Ti(N(CH3)2)2Cl2 adsorbed on Al-terminated γ-TiAl(110) precovered with 19.0 Ti per nm², 1.37 nm² cell; rev-vdW-DF2 (remark: the surface itself rearranges; the layer rearranges into a lower form than its reference; an adsorbed state may be short-lived; it may split as it lands); C–N bond length in the adsorbate: 1.47 Å; Ti–Cl bond length in the adsorbate: 2.59 Å